Compound & Symmetry & System & Functional & Density of states within about 0.4 eV of the Fermi level [states/eV per atom] \\
\hline
SnCdO$_{2}$ & P4mm, No. 99 & on the lattice of SnZnO2 & rev-vdW-DF2 & 0.309 \\